First-principles data

formula  system  theory  remark  isotropic component of the germanium-73 hyperfine tensor [MHz]  anisotropic ⁷³Ge hyperfine coupling constant b (A∥ = a + 2b) [MHz]
zinc-blende SiGe  boron–vacancy defect pair (B_Ge–V_Si), an ordered alloy, charge 0, spin 1/2, about Cs symmetry, nucleus: Ge with 3 Si at 2.41 to 2.48 Å, 3.69 Å from the atom with the most spin, mean of 2 alike  DFT-HSE06  rough, as it's sensitive to the k-mesh; the isotropic part lacks core polarization  -32.8  -1.93